Simulation summary

With MACE-MPA-0 (machine-learned potential), we obtain for W3Tc (space group Pm-3n) (remark: without LO-TO splitting) a highest-frequency Γ mode without LO–TO splitting of 209 cm^-1.
With DFT-PBE, we obtain for zinc-blende FeN (+1.5% biaxial strain in the (001) plane, other dimensions held) (remark: without LO-TO splitting) a highest-frequency Γ mode without LO–TO splitting of 604 cm^-1.
Calculations on InAlPAs (space group R3m) (+1% biaxial strain in the (0001) plane) with GFN1-xTB (tight binding) (remark: without LO-TO splitting) yield a highest-frequency Γ mode without LO–TO splitting of 367 cm^-1.
Calculations on AlB6N4P3 (space group Cm) with GFN1-xTB (tight binding) (remark: without LO-TO splitting) yield a highest-frequency Γ mode without LO–TO splitting of 1030 cm^-1.